At the rev-vdW-DF2 level, the Sb$_\text{Sn}$ defect in fluorite-type PtSn$_2$ (1 in 16) shows an electronic density of states near the Fermi level (within about 0.4 eV) of 0.395 states/eV per atom. According to r2SCAN, NdRh₂P₂ (space group P4/nmm, no. 129) has an average volume per atom of 16 Å3/atom. According to LDA, the (110) cubic dimagnesium germanide surface (9.0 Å film) has a conduction band minimum below the vacuum level of 3.7 eV. At the r2SCAN level, the Ga$_\text{In}$[0] defect (site 5 of 5) in In$_5$Ga$_2$As$_7$ (space group P1, triclinic) (28-atom cell) shows a mean outward relaxation of the nearest neighbours around the defect of -0.139 Å and a maximum atomic displacement in the host lattice of 0.152 Å. According to r2SCAN, the Va$_\text{Ge}$[0] defect (site 2 of 7) in Sn$_4$Si$_4$CGe$_7$ (space group Pm, monoclinic) (32-atom cell) has an electronic density of states near the Fermi level (within about 0.4 eV) of 0.203 states/eV per atom. At the HISS level, a neutral Au-on-Sb antisite in Ti4AuC2Sb (space group P-6m2) (32-atom cell) shows an electronic density of states near the Fermi level (within about 0.4 eV) of 0.413 states/eV per atom. At the r2SCAN+D3(BJ) level, a sheet of SiSSe (space group P21/c) (3 layers) shows a conduction band minimum below the vacuum level of 3.2 eV. At the r2SCAN level, the (100) Sc$_4$Bi$_2$O surface (space group I4/mmm, tetragonal) (4.3 Å film) shows an electronic density of states near the Fermi level (within about 0.2 eV) of 1.182 states/eV per atom. At the BEEF-vdW level, a neutral Mg-on-Zr antisite (next to 1 Mg, 12 Ni and 3 Zr) in MgZr3Ni8 (space group Cm) (36-atom cell) shows an electronic density of states near the Fermi level (within about 0.4 eV) of 0.828 states/eV per atom. According to vdW-DF-cx, CsRbH$_2$Cl$_4$ (space group I422, tetragonal) has a polycrystalline shear modulus in the Voigt-Reuss-Hill approximation of 5.03 GPa, a modulus of elasticity (Hill average) of 13.53 GPa, a single-crystal elastic constant C11 of 22.23 GPa, a single-crystal elastic constant C12 of 13.68 GPa, a single-crystal elastic constant C13 of 9.81 GPa and a single-crystal elastic constant C33 of 20.42 GPa. According to vdW-DF-cx, Sn substituting for Si (next to 6 Ni and 2 Si) in PtNi3Si4 (space group P21/m) (1 in 16) has an electronic density of states near the Fermi level (within about 0.4 eV) of 0.301 states/eV per atom. According to r2SCAN, Se substituting for Ir in IrO2 (space group Pa-3) (25% Se) has an electronic density of states near the Fermi level (within about 0.4 eV) of 0.526 states/eV per atom.